Within harmonic transition-state theory on RPBE//rev-vdW-DF2, the surface reaction Mo(PF3)3_ads → Mo(PF3)2_ads + PF3_ads over Mo(110) (remark: the saddle is mainly another motion than the bond's breaking) is found to have a log10 k_fwd (s⁻¹) at 200 °C of 11.4, a log10 k_fwd (s⁻¹) at 300 °C of 11.7, a log10 k_fwd (s⁻¹) at 400 °C of 11.9 and a log10 of the reverse reaction rate per site in s⁻¹ at unit coverages and 300 °C of 2.5.
Within harmonic transition-state theory on rev-vdW-DF2, the reaction Ru(C2H5)Cp(CO)2* + H* → RuCp(CO)2* + C2H6* on Ru(0001) precovered with 10.1 H per nm² (in-plane cell area 1.59 nm²) (remark: this method missed its lab check on clean surfaces' barriers; the barrier may be too high, as the path starts above the reactants' lowest state; the search may have missed a lower arrangement of the layer; may be too fast, as any rise to the separated fragments isn't counted) is found to have a common logarithm of the rate constant of the forward reaction in s⁻¹ per site, at 200 °C and unit coverages of 1.2, a common logarithm of the rate constant of the forward reaction in s⁻¹ per site, at 300 °C and unit coverages of 3.3 and a common logarithm of the rate constant of the forward reaction in s⁻¹ per site, at 400 °C and unit coverages of 4.8.
CH3CH2CH2CH2* → CH3CH2CHCH2* + H* on Rh(111) was studied in harmonic transition-state theory on r2SCAN+rVV10//rev-vdW-DF2 (remark: the same calculation in rev-vdW-DF2 missed its lab check on barriers; the slab's lower magnetic state isn't used), where its log10 k_fwd (s⁻¹) at 200 °C equals 11.5, its log10 k_fwd (s⁻¹) at 300 °C equals 11.8, its log10 k_fwd (s⁻¹) at 400 °C equals 12.0 and its log10 of the reverse reaction rate per site in s⁻¹ at unit coverages and 300 °C equals 6.5.